DFT results

We ran optB88-vdW//rev-vdW-DF2 on *CHCCHCHCC + *O → *CCCHCHCC + *OH on Mo(111) (remark: the same calculation in rev-vdW-DF2 missed its lab check) and found that its reaction barrier referenced to the separately adsorbed reactants is 1.31 eV.

When an O vacancy in amorphous In-Ga-Zn oxide (In:Ga:Zn = 2:1:1) (mean over sites) is calculated with DD-PBE0 + transition-state theory with r2SCAN prefactors (remark: a learned potential made the glass; not checked against measurements; in r2SCAN it would probably ionise first at most sites; a larger cell would probably lower r2SCAN's barrier at most sites), the log10 vacancy hopping rate [s⁻¹], lowest-E_a jump, charge 0, 100 °C is -13.1, the log10 vacancy hopping rate [s⁻¹], lowest-E_a jump, charge 0, 250 °C is -5.3 and the log10 vacancy hopping rate [s⁻¹], lowest-E_a jump, charge 0, 400 °C is -1.0.

We ran harmonic transition-state theory on r2SCAN+rVV10//rev-vdW-DF2 on loss of one H atom from adsorbed CH₂CHCHC to the surface, forming CHCHCHC* and H*, on Al-terminated CuAl₂(001) (θ phase) (remark: the same calculation in rev-vdW-DF2 missed its lab check on barriers) and found that its log10 of the forward rate constant in s⁻¹ at 200 °C is -1.7, its log10 of the forward rate constant in s⁻¹ at 300 °C is 1.0, its log10 of the forward rate constant in s⁻¹ at 400 °C is 2.8 and its log10 of the site-normalized backward rate constant in s⁻¹ at unit coverages, 300 °C is 5.2.

We ran HSE06 on r2SCAN geometries on an O atom (bonded to 1 In, 1 Ga and 1 Zn; to 1 In, 1 Ga and 2 Zn without the defect; 3.30 Å from the defect) at interstitial H (charge +1; as a hydroxyl; nearest metals In at 2.5 Å, Ga at 2.7 Å, In at 2.7 Å, In at 2.9 Å and Ga at 2.9 Å) in amorphous phase of In-Ga-Zn-O with 2:1:2 cation stoichiometry (remark: such values missed their lab check; a learned potential made the glass) and found that its ¹⁷O C_Q is 5.07 MHz.

We ran CCSD(T)//ωB97X-D3(BJ) on gaseous Ni(allyl) (name: (allyl)nickel) (remark: not checked against measurements) and found that its ionization energy without geometry relaxation is 6.78 eV, its AIE is 6.39 eV, its electron affinity (vertical) is 0.71 eV, its adiabatic electron affinity (AEA) is 0.70 eV and its anion vertical electron detachment energy (VEDE) is 0.80 eV.

We ran RPBE on rescaled r2SCAN geometries on a free-standing [001] nanowire (d = 0.44 nm) of WSi₂ (I4/mmm, No. 139) (9-atom W₃Si₆ repeat unit, axial transport at 300 K) (remark: not checked against measurements; partly reconstructed from the ideal cut) and found that its conductance in the ballistic limit is 1.52 G₀, its ballistic conductance per unit cross-sectional area is 0.744 ×10¹⁵ S/m², its Sharvin conductance per unit area relative to the bulk value is 5.22, its σ/σ_bulk in the constant relaxation time approximation with τ = τ_bulk is 4.38 and its majority-spin fraction of the ballistic conductance is 33 %.

We ran transition-state theory on PBE0-D3(BJ) on the gas-phase reaction V(NEtMe)4 + NH3 → V(NH2)(NEtMe)3 + HNEtMe (remark: not checked against measurements; the barrier from the reactants' complex may be much higher) and found that its log10 k_eff (s⁻¹) per molecule at 100 Pa co-reactant pressure and 200 °C is -6.5, its log10 k_eff (s⁻¹) per molecule at 100 Pa co-reactant pressure and 300 °C is -5.2 and its log10 k_eff (s⁻¹) per molecule at 100 Pa co-reactant pressure and 400 °C is -4.2.

When an O vacancy holding one H in amorphous In-Ga oxide (In:Ga = 1:5) is calculated with HISS (remark: a learned potential made the glass; not checked against measurements; some of its traps are shallow in r2SCAN, and may ionise in a larger cell), the spread (1σ) of the +1/-1 defect transition level over sites is 0.31 eV and the σ of ε(+1/-1) over sites, after any downhill hop at each charge is 0.33 eV.

When B_Ta substitutional defect in amorphous Ta₄N₅ (mean of the per-site values) is calculated with r2SCAN (remark: not checked against measurements; a learned potential made the glass; some hops don't start from their lowest state; sites were chosen for an easy hop of the host's atom), the ΔE‡ for the hop into a neighboring Ta vacancy is 0.94 eV.

We ran harmonic transition-state theory on rev-vdW-DF2 on the reaction SiI4* → SiI3* + I* on Si-terminated TiSi(210) (axes b < c < a) (remark: this method missed its lab check on barriers; it probably has a faster way to split) and found that its log10 of the reactive sticking coefficient at 300 °C is 0.0.

When Nb (Im3̄m, No. 229) (under uniaxial tension along [110], all other stress components relaxed) is calculated with r2SCAN, the volume change at 1% tensile strain is 0.1 %, the volume change at 1.75% tensile strain is 0.1 % and the volume change at 2.5% tensile strain is 0.2 %.

When the reaction In* + F* + Ga(NMe2)3(g) → In(NMe2)* + GaF(NMe2)2(g) at a top In atom (originally bonded to 6 F) on InF₃(011̄2) (A = 1.17 nm² per surface cell) is calculated with ωB97M-V//r2SCAN+rVV10 (remark: not checked against measurements), the reaction energy of the ligand's uptake is -0.44 eV.

We ran transition-state theory on r2SCAN+rVV10 on the reaction Hf(NMe2)4 → C8H23HfN4* + H* (by C-H scission; Hf(NMe2)4 = tetrakis(dimethylamido)hafnium) at a full inhibitor layer of methanesulfonic acid (bound by MeSO3H → CH3SO3* + ½ H2; 6.1 per nm²) on bare (110) face of tungsten (A = 1.48 nm², P = 10 Pa) (remark: not checked against measurements; a product has no bond to the surface, and might desorb; an inhibitor lifts off the surface, over an unknown barrier; an unconfirmed saddle; assumes that the H is carried off; includes a rearrangement of the surface; the inhibitors move aside, over an unknown barrier; with estimated vibrations) and found that its log10(net TOF / s⁻¹) at 150 °C, without competing reactions is -12.9, its log10(net TOF / s⁻¹) at 250 °C, without competing reactions is -11.7 and its log10(net TOF / s⁻¹) at 350 °C, without competing reactions is -10.9.

We ran optB88-vdW//rev-vdW-DF2 on the reaction CNC(CH2)NC* → CNCNC* + CH2* on Ni(111) (remark: the same calculation in rev-vdW-DF2 missed its lab check) and found that its activation barrier relative to the adsorbed reactant is 2.00 eV.

When the reaction RuCp2* → Ru(cyclo[CCHCHCHCH])(Cp)* + H* on Al-terminated RuAl(100) precovered with 22.3 Ru per nm² (lateral cell area: 1.61 nm²) is calculated with r2SCAN+rVV10//rev-vdW-DF2 (remark: the same calculation in rev-vdW-DF2 missed its lab check on clean surfaces' barriers; the barrier may be far too high, as the path may not begin at the reactant's lowest pose; the program warned about an electronic state; the search may have missed a lower arrangement of the layer; it binds differently on the clean surface), the coverage-induced shift of the transition-state energy from its clean-surface value, both relative to the gas phase is -4.85 eV.

When a neutral Zn atom interacting with a neutral Sb atom in vacuum (energies in the center-of-mass system, classical scattering by the repulsive branch of the lowest state identified) is calculated with scalar-relativistic PBE0 (remark: not checked against measurements), the transport cross-section σ_tr at E = 100 eV is 4.44 Å², the transport cross-section σ_tr at E = 300 eV is 2.86 Å², the transport cross-section σ_tr at E = 1000 eV is 1.58 Å² and the transport cross-section σ_tr at E = 3000 eV is 0.832 Å².

When the V(Al)-Hᵢ complex in wurtzite AlN (charge +1, spin 3/2, about Cs symmetry, nucleus: Al with 4 N at 1.87 to 1.89 Å, 1.89 Å from the atom with the most spin) is calculated with PBEsol on HSE06 geometries (remark: a state with opposed spins is lower; the ground state is unsure; the isotropic part lacks core polarization), the ²⁷Al Fermi contact coupling A_iso is -7.98 MHz and the ²⁷Al dipolar hyperfine coupling b (A_∥ = a_iso + 2b) is 0.33 MHz.

When a surface Rh atom (bonded to 9 Rh, and to 2 C of the adsorbate; 0.2 Å above the adsorbate-free surface's top heavy atom) beside reacted thiophene (rearranged) on adsorbate-free Rh (111) facet (1.01 nm⁻² coverage) is calculated with r2SCAN on r2SCAN+rVV10 geometries (remark: other products may be lower), the ground-state Bader charge of Rh is 0.07 e and the Bader atomic charge q(Rh) in the core-hole final state, hole charge counted is -0.05 e.

We ran r2SCAN ΔSCF on r2SCAN+rVV10 geometries on a Cl atom (in Cl3Hf; bonded to Hf) of the adsorbed product of the step O-H* + HfCl4 → O-HfCl3* + HCl on hydroxylated (1̄11) face of monoclinic-phase ZrO₂ bearing 4.5 bridging OH groups per square nanometer (0.75 nm⁻² coverage) (remark: not checked against measurements; the product may have lower forms) and found that its ΔBE(Cl 2p3/2) vs. Cl bonded to Hf in HfCl₄(g) is -2.95 eV, its initial-state contribution to the chlorine 2p3/2 chemical shift from chlorine bonded to hafnium in HfCl₄ vapour is -1.91 eV and its Cl 2p3/2 final-state shift (screening part only) vs. Hf-bonded Cl in HfCl₄(g) is -1.04 eV.

When an ordered monolayer of the carboxylic acid C13H23F3O2 (R-COOH → RCOO* + H*, R = 12,12,12-trifluorododecyl, H* on a surface anion) on clean α-Al₂O₃(0001) surface is calculated with BEEF-vdW on rev-vdW-DF2 geometries (remark: not checked against measurements; a small difference, which magnifies errors; at one density or more, includes a rearrangement of the surface; at one density or more, a surface atom has sunk, which raises the work function, and another form may be as low), the differential reaction energy per molecule from 3.41 to 3.83 molecules/nm² (negative = favorable) is -2.6 eV.

We ran r2SCAN+rVV10 on wurtzite GaN co-doped with Mg (4.17% of cation sites) and Si (4.17% of cation sites) (unstressed, disorder represented by a single Ga₄₄Mg₂Si₂N₄₈ quasirandom cell) and found that its mass density is 5.909 g/cc, its effective polar phonon frequency normal to the c axis is 560 cm-1 and its effective polar phonon frequency for E ∥ c is 537 cm-1.

We ran r2SCAN-D4/SMD//B3LYP-D4 on the aqueous cleavage of the Si-O bond of Si(OSiH3)(OH)2-OSiH3 (a cluster model of SiO2) by acid hydrolysis with H3O⁺ (3 further explicit waters, etchant at 1 mol/L, associative path) (remark: this method missed its lab check; probably too high, as the hydronium must stay beside the bond) and found that its Gibbs energy ΔG of the post-reactive complex relative to the reactants at infinite separation (25 °C) is 46.9 kJ mol⁻¹.

We ran ωB97M-V//ωB97X-D3(BJ) on RuCl(CO)₃⁺ → Cl⁺ + Ru(CO)₃ in the gas phase (remark: not checked against measurements) and found that its reaction energy for dissociation at 0 K is 8.59 eV.

We ran LAK on r2SCAN geometries on a Ga atom (neighbours O at 1.82, 1.83, 1.85 and 1.89 Å; nearest metal Zn at 3.13 Å; 4.71 Å from the defect) at an O vacancy (charge +1; the missing O was bonded to 2 Ga and 1 Zn; nearest metals Ga at 1.8 Å, Zn at 2.1 Å, Ga at 2.7 Å, Zn at 3.1 Å and Zn at 3.6 Å) in amorphous InGaZnO4 of low density (5.24 g/cm³) (remark: a learned potential made the glass; this form is never the stable one in HSE06) and found that its integrated s spin density within the atom's PAW sphere is 0.003 electrons, its p contribution to the atom's net spin in its projector augmented-wave (PAW) sphere is 0.003 electrons and its d contribution to the atomic spin moment inside the PAW sphere is 0.001 electrons.